DFT results

DFT (LDA) predicts that Co2NiRh3 in R32, rhombohedral has a density of states within about 0.4 eV of the Fermi level of 1.445 states/eV per atom, a spin polarisation near the Fermi level of -5.66 % and a largest spin moment on one atom of 1.678 μB.